| crystal | space group | system | functional | result |
|---|---|---|---|---|
| In | Im-3m | - | PET-OMat-S (machine-learned potential) | C11 43.31 GPa; C12 35.22 GPa; C44 -0.10 GPa |
| InGaAl2O6 | R3 | -1.2% biaxial strain in the (0001) plane | GGA-PBEsol | lattice parameter along the a axis 4.960 Å; c 13.45 Å; theoretical density 5.814 g/cm^3; average nearest-neighbour interatomic distance 1.898 Å; min. Al–1NN distance 1.862 Å; longest Al–X distance (X = first-shell neighbor) 1.977 Å |